* aqueous first transition state for cleaving the Ge-Si bond of Ge(SiH3)3-SiH3 (a SiGe cluster) by acid hydrolysis involving H3O⁺, 3 further explicit waters, etchant at 1 mol/L, dissociative path; at this point: Ge-Si breaks and 2 H transfers: B3LYP-D4/C-PCM d(Ge–Si) for the bond to the leaving group 2.660 Å, imaginary frequency (absolute value) 1173 cm⁻¹
* amorphous phase of In-Ga-Zn-O with 3:1:2 cation stoichiometry, In atom (bonded to 6 O; to 5 O without the defect; 3.94 Å from the defect) at an O vacancy (charge 0; the missing O was bonded to 4 In; nearest metals In at 2.0 Å, In at 2.1 Å, In at 2.2 Å, In at 2.6 Å and Ga at 3.5 Å): LAK on r2SCAN geometries (remark: such values missed their lab check, which had only other elements; a learned potential made the glass; includes a lasting rearrangement of the glass) ¹¹⁵In quadrupolar coupling constant C_Q 110 MHz
* adsorbate-free Ru(0001), band of the antisymmetric deformation of CH3 bonded to O (2 modes per cell) at the reacting site before the step OMe* → H2C=O* + H* (earlier: OMe is adsorbed alone), cell area 1.0 nm²: r2SCAN+rVV10 (remark: such values missed their lab check in r2SCAN+rVV10) mean harmonic wavenumber weighted by IR intensity 1464 cm⁻¹, harmonic frequency with H replaced by D 1058 cm⁻¹
* a-SiO2 slab with a surface OH concentration of 4.1 per nm², reaction (O)2Sn(NMe2)2* + H2O → (O)2Sn(NMe2)(OH)* + HNMe2 (co-reactant's ligand exchange; following O-H* + Sn(NMe2)4 → O-Sn(NMe2)3* + HNMe2 and then O-H* + O-Sn(NMe2)3* → (O)2Sn(NMe2)2* + HNMe2; the grafted Sn is bonded to two O of the surface), 1.45 nm² supercell: HSE06-D3(BJ)//r2SCAN+rVV10 (remark: not checked against measurements; one patch of a glass that a learned potential made) adsorption energy prior to reaction (negative values indicate binding) -0.65 eV, E_rxn (non-interacting reactants to non-interacting products) 0.00 eV, final-state energy with the by-product desorbed, referenced to the isolated reactants (best site found) -0.25 eV, reaction energy ΔE from non-interacting reactants to adsorbed products, desorption not included -1.42 eV, E_des of the gas-phase product 1.43 eV
* polar orthorhombic (Pca21) Hf0.5Zr0.5O2 with Al on 6.25% of the cation sites, Ti on 3.12% of the cation sites and compensating vacancies on 1.56% of the O sites, stress-free, one quasi-random Zr15Hf14Al2TiO63 cell, single domain, axis 1 the long one and 3 along the polarization as counted from fluorite: DFT (LDA) (remark: not checked against measurements) piezoelectric tensor element e33 -1.40 C m⁻², piezoelectric tensor element e31 -1.14 C m⁻², piezoelectric tensor element e32 -1.46 C m⁻², piezoelectric tensor element e15 -0.13 C m⁻², piezoelectric tensor element e24 0.98 C m⁻²
* amorphous InGaZnO4 with 6.9 OH per nm², band of the Ga-O stretch of OH bonded to Ga and W (mixed with the antisymmetric W-F stretch of F bonded to W; Ga-F stretch of F bonded to Ga and W; one mode per cell) at the reacting site before the step O-H* + O-WF5* → (O)2WF4* + HF (earlier: WF6 binds at O-H and loses F as HF), 1.2 nm² cell: DFT (PBEsol) (remark: one small patch, and a learned potential made the glass) bond length averaged over the stretching bonds 1.964 Å
* lutetium-doped Hf0.5Zr0.5O2 in the polar Pca2_1 phase, Lu on 6.25% of cation sites with compensating V_O on 1.56% of O sites, (111) film, -2% biaxial strain, Hf15Zr15Lu2O63 SQS cell, homogeneous polarization switching via the tetragonal phase: DFT (PBEsol) (remark: not checked against measurements) ferroelectric switching energy barrier 39.4 meV per formula unit, energy difference between the reversed and initial states at fixed dopant positions 11.6 meV per formula unit, spontaneous polarization P_s (half the switched charge along c) 53.0 μC/cm2
* SiO2 on InGaZnO4 (both amorphous), O atom (bonded to 2 Si at 1.62 Å with an angle of 123°; 4.8 Å from the defect's centre; 5.7 Å into the amorphous SiO2 from the interface) at an O vacancy (charge 0; 3.2 Å into the amorphous SiO2 from the interface) in a stack: r2SCAN ΔSCF on HSE06 geometries (remark: atoms' shifts narrowly missed their lab check; one small model of the interface; includes this model's interface dipole) O 1s binding energy shift relative to the average inside the defect-free amorphous InGaZnO4 1.53 eV
* the reaction TiCpCl3* → TiCl3* + (Cp)* on Al-terminated Al3Ti(110) precovered with 5.0 C2H5 per nm², 1.4 nm² cell: rev-vdW-DF2 (remark: this method missed its lab check on clean surfaces' barriers; the program warned about an electronic state; the layer rearranges into a higher form than its reference, and a lower one may exist; a lower path, on which other bonds change too, may exist; it binds differently on the clean surface; the clean surface's value is doubtful) difference in gas-referenced transition-state energy between the covered and clean surfaces (covered − clean) 3.62 eV
* Si(110) surface with each topmost Si atom bonded to one H atom, etch step (*Si)(*SiH)2SiH + F(g) → (*Si)(*SiH)2Si• + HF(g) (F• taking H), 1.25 nm² surface cell: r2SCAN+rVV10 (remark: not checked against measurements) E_rxn (non-interacting products minus non-interacting reactants) -2.50 eV, adsorbed product complex energy with respect to the isolated reactants -2.70 eV, desorption energy E_des of the volatile product 0.20 eV
* amorphous indium-gallium oxide (1:1 In:Ga), In atom (bonded to 5 O; 3.20 Å from the defect) at an O vacancy holding two H (charge 0; as two H on metals; the missing O was bonded to 3 Ga; nearest metals Ga at 1.6 Å, Ga at 2.1 Å, Ga at 2.4 Å, In at 3.3 Å and Ga at 3.4 Å): DFT (r2SCAN) (remark: such values missed their lab check, which had only other elements; a learned potential made the glass; includes a lasting rearrangement of the glass) ¹¹⁵In quadrupolar coupling constant C_Q -277 MHz, asymmetry η_Q of the quadrupole coupling tensor 0.09
* amorphous phase of In-Ga-Zn-O with 2:3:1 cation stoichiometry, Ga atom (bonded to 4 O at 1.84 to 1.87 Å) (the lower in coupling of 2 such), quenched sample no. 5, free of defects: LAK on r2SCAN geometries (remark: such values missed their lab check; a learned potential made the glass) ⁷¹Ga quadrupole coupling constant (C_Q) -12.3 MHz